Computed values

Mn4VTa (space group F-43m, cubic) / r2SCAN meta-GGA / Re(ε) at 633 nm: 2.7 / imaginary dielectric function ε_2(633 nm): 30
SrW6S8 (space group R-3) / r2SCAN meta-GGA / Re(ε) at 633 nm: 15 / imaginary dielectric function ε_2(633 nm): 1.9
NbZr3C4 (space group R-3m, rhombohedral) / r2SCAN meta-GGA / Re(ε) at 633 nm: 8.5 / imaginary dielectric function ε_2(633 nm): 13
MnCoGe (space group P-62m) / r2SCAN meta-GGA / Re(ε) at 633 nm: 10 / imaginary dielectric function ε_2(633 nm): 25
Al2Ag7 (space group P-3m1, trigonal) / r2SCAN meta-GGA / Re(ε) at 633 nm: -14 / imaginary dielectric function ε_2(633 nm): 1.7
AlGaZn2Sr (space group Imm2, orthorhombic) / r2SCAN meta-GGA / Re(ε) at 633 nm: 5.9 / imaginary dielectric function ε_2(633 nm): 18
Bi4RhNiLa2 (space group P-4m2, tetragonal) / r2SCAN+rVV10 / Re(ε) at 633 nm: -2.8 / imaginary dielectric function ε_2(633 nm): 12
Mo2N (space group I41/amd) / r2SCAN meta-GGA / Re(ε) at 633 nm: 9.5 / imaginary dielectric function ε_2(633 nm): 25
ZnAu3Ca2Si4 (space group P-4m2, tetragonal) / r2SCAN meta-GGA / Re(ε) at 633 nm: 3.2 / imaginary dielectric function ε_2(633 nm): 13
La4AsTe3 (space group Cmmm, orthorhombic) / r2SCAN+rVV10 / Re(ε) at 633 nm: 3.4 / imaginary dielectric function ε_2(633 nm): 2.4
Pd2EuSi2 (space group I4/mmm, tetragonal) / r2SCAN meta-GGA / Re(ε) at 633 nm: -8.8 / imaginary dielectric function ε_2(633 nm): 8.9
Ca2La4Sb3N2 (space group I4/mmm) / r2SCAN+rVV10 / Re(ε) at 633 nm: 10 / imaginary dielectric function ε_2(633 nm): 5.2